{"compound": "In2Ga2AlSb5", "space_group": "R3m", "method": "MS2", "remark": "doubtful: it includes the strain energy of another functional's geometry", "E_form [eV per atom]": -0.1}
{"compound": "MgPd3Sc2", "space_group": "P4/mmm", "method": "PET-OMat-S (machine-learned potential)", "atomic volume [A^3/atom]": 18}
{"compound": "cubic BaF2", "space_group": "Fm-3m", "system": "started as C2/m", "method": "PBEsol", "E_form [eV per atom]": -3.9, "expt.": "formation enthalpy -1207.1 kJ/mol (298 K)"}
{"compound": "InPt2SbTi2", "space_group": "I-42d", "method": "PBEsol", "E_form [eV per atom]": -0.8}
{"compound": "K4SSe", "space_group": "C2/m", "method": "r2SCAN+rVV10", "Debye characteristic temperature from elastic data [K]": 197.3}
{"compound": "Mo3S5Te3Ti", "space_group": "P3m1", "method": "r2SCAN", "DOS near EF (about ±0.4 eV) [states/eV per atom]": 0.250}
{"compound": "ordered ZnSe0.25Te0.75", "space_group": "I-42m", "method": "r2SCAN", "wavenumber of the lowest-lying optical phonon at the Brillouin zone centre (negative if imaginary) [cm-1]": 60.40, "mean clamped-ion dielectric constant": 7.551, "static refractive index n(0) averaged over directions": 2.748}
{"compound": "I6Pb2Sn", "space_group": "C2/m", "method": "rVV10", "computed Eg^dir [eV]": 1.802}
{"compound": "Mg2S2Se3Zn3", "space_group": "R3m", "method": "PET-OMat-S (machine-learned potential)", "VRH shear modulus G [GPa]": 23.23, "VRH-averaged elastic modulus E [GPa]": 60.99, "elastic modulus C11 [GPa]": 91.18, "elastic modulus C12 [GPa]": 38.10, "elastic modulus C13 [GPa]": 32.64, "elastic modulus C33 [GPa]": 100.3}
{"compound": "In5Si", "space_group": "P2/m", "method": "r2SCAN+D3(BJ)", "atomic volume [A^3/atom]": 24}
{"compound": "AlGa2PO7", "space_group": "Cm", "method": "r2SCAN+D4", "conduction-band effective mass [mₑ]": 0.40}
{"compound": "CsRb3Au2HCl", "space_group": "Pm", "method": "LMBJ", "remark": "doubtful", "orientationally averaged effective hole mass (harmonic average) [mₑ]": 1.753}
{"compound": "FKO2Se", "space_group": "P21/m", "method": "evGW0@r2SCAN", "computed bandgap energy [eV]": 7.5}
{"compound": "S5Sn4", "space_group": "I4/m", "method": "PBEsol+D3(BJ)", "E_form [eV per atom]": -0.6}
{"compound": "CMg2NTi4", "space_group": "P-3m1", "method": "PBEsol", "B0 [GPa]": 107}
{"compound": "Ti2SiGe3", "space_group": "P3m1", "method": "PBEsol", "wavenumber of the lowest-lying optical phonon at the Brillouin zone centre (negative if imaginary) [cm-1]": -48.64}